Computed values

cubic GaIrTiMg (F-43m, #216); GAM (remark: doubtful); mean electronic dielectric constant ε_∞ 22.58; direction-averaged n(0) 4.752